Simulation summary

Compound, Symmetry, Method, Remark, Onset of direct absorption at 1 per μm [eV], Theoretical onset above band gap [eV], Onset of direct absorption at 10 per μm [eV], Direct absorption at 589 nm [per μm], Efficiency of an ideal solar cell 0.5 μm thick by direct absorption [%]
Rb3ZnB5O10, P21/c, r2SCAN shifted to the HSE06 gap, -, 6.35, 0.31, 7.86, 0.00, 0.0
Cs2Al(NO3)5, P3121, r2SCAN shifted to the HSE06 gap, -, 5.75, 0.69, 6.52, 0.00, 0.0
C12H16N2O4S, C2, r2SCAN+rVV10 shifted to the HSE06 gap, -, 5.22, 0.18, 5.48, 0.00, 0.0
Gd3YO6, R-3, r2SCAN shifted to the HSE06 gap, -, 5.60, 0.08, 6.23, 0.00, 0.0
Rb2Cr2UO10, P-1, r2SCAN shifted to the HSE06 gap, -, 4.06, 0.01, 4.28, 0.00, 0.0
CsRb3Cr2O8, P-3m1, r2SCAN shifted to the HSE06 gap, -, 4.63, 0.09, 4.66, 0.00, 0.0
La3MnAlS7, P63, r2SCAN shifted to the HSE06 gap, -, 3.11, 0.11, 3.44, 0.00, 3.2
ZnCoGeO4, Cmcm, r2SCAN+U shifted to the HSE06 gap, -, 3.76, 1.00, 4.56, 0.00, 0.8
Nb3Sb3O13, Cm, r2SCAN shifted to the HSE06 gap, -, 4.07, 0.17, 4.23, 0.00, 0.0
CaNb2O6, Pbam, r2SCAN shifted to the HSE06 gap, -, 4.81, 0.65, 5.00, 0.00, 0.0
K2Be(SeO4)2·2H2O, P21/c, r2SCAN shifted to the HSE06 gap, -, 6.64, 0.63, 7.44, 0.00, 0.0
C26H34N4O10, P-1, r2SCAN+rVV10 shifted to the HSE06 gap, -, 4.08, 0.02, 4.08, 0.00, 0.0
Sb2P4O13, C2/c, r2SCAN+rVV10 shifted to the HSE06 gap, -, 5.98, 0.03, 6.16, 0.00, 0.0
KLuSiS4, P21, r2SCAN shifted to the HSE06 gap, -, 4.26, 0.26, 4.74, 0.00, 0.0
BeAl2SiN4, I-42m, r2SCAN shifted to the HSE06 gap, -, 6.04, 1.35, 6.62, 0.00, 0.0
C9H12INO3, P21, r2SCAN+rVV10 shifted to the HSE06 gap, -, 4.74, 0.02, 4.75, 0.00, 0.0
Li5NAt2, Immm, r2SCAN shifted to the HSE06 gap, -, 2.94, 0.18, 3.81, 0.00, 4.9
FrCe(SO4)2, P-3, r2SCAN+U shifted to the HSE06 gap, -, 6.61, 1.69, 8.26, 0.00, 0.0
TlCeSn2Br8, P2/m, r2SCAN+U shifted to the HSE06 gap, -, 3.77, 0.67, 4.38, 0.00, 0.4
Rb2Ni3F8, C2/m, r2SCAN+U shifted to the HSE06 gap, -, 6.38, 0.46, 7.91, 0.00, 0.0
Rb3CaZn2F9, P-3m1, r2SCAN shifted to the HSE06 gap, -, 7.97, 0.62, 8.90, 0.00, 0.0
Li4CdO3, R-3m, r2SCAN shifted to the HSE06 gap, -, 4.49, 0.35, 4.94, 0.00, 0.0
C8H7NO2S, P21/c, r2SCAN+rVV10 shifted to the HSE06 gap, -, 4.42, 0.00, 4.53, 0.00, 0.0
KNaMoO2F4, P4/nmm, r2SCAN shifted to the HSE06 gap, -, 3.90, 0.54, 5.55, 0.00, 0.2
NaNbF6, R-3, r2SCAN shifted to the HSE06 gap, -, 7.74, 0.05, 8.17, 0.00, 0.0
RbNaZrO3, C2/c, r2SCAN shifted to the HSE06 gap, -, 5.88, 0.53, 6.20, 0.00, 0.0
Sr4MgRe2O12, R-3m, r2SCAN shifted to the HSE06 gap, -, 3.34, 0.15, 3.69, 0.00, 1.9
Cs3K2InCl6, C2/m, r2SCAN+rVV10 shifted to the HSE06 gap, -, 4.30, 0.20, 4.65, 0.00, 0.0
C9H4ClErN2O8, P-1, r2SCAN+rVV10 shifted to the HSE06 gap, 4f levels left out, 3.89, 0.00, 3.92, 0.00, 0.1
ScCmGe2O7, C2, r2SCAN shifted to the HSE06 gap, -, 5.56, 0.61, 6.46, 0.00, 0.0
LaFeO3, Imma, r2SCAN+U shifted to the HSE06 gap, -, 3.73, 0.05, 4.00, 0.00, 0.5
Cs2ZrGe2O7, C2/c, r2SCAN shifted to the HSE06 gap, -, 6.35, 0.54, 6.74, 0.00, 0.0